Simulation summary

ordered FrBa0.5Sr0.5F3 (No. 225) by HSE06 hybrid DFT (remark: doubtful: it includes the strain energy of another functional's geometry) -> formation energy referenced to the Pm-3m phases of FrSrF3 and FrBaF3 -0.820 meV/atom